DFT results

tetragonal AgZnNbO$_4$ (I-4, tetragonal), biaxially strained by -0.75% in the (001) plane
functional: r²SCAN
strain energy per atom: 0.240 meV per atom
average in-plane normal stress (+ tensile, − compressive): -0.226 GPa